Simulation summary

When Ru(Me-amd)2(CO)2 adsorbed on Ru(0001) (Me-amd: N,N'-dimethylacetamidinate) is calculated with r²SCAN+rVV10//rev-vdW-DF2 (remark: the same calculation in rev-vdW-DF2 missed its lab check), the adsorption energy (negative if bound) is -5.53 eV and the formation energy (against Ru(s), CH4(g), NH3(g), H2O(g) and H2(g)) is 9.40 eV.